DFT results

| Compound | Symmetry | Theory | ΔE_f [eV/atom] |
|---|---|---|---|
| orthorhombic Ca₃PSb | Pmm2 | PET-OMAD-S (machine-learned potential) | -0.91 |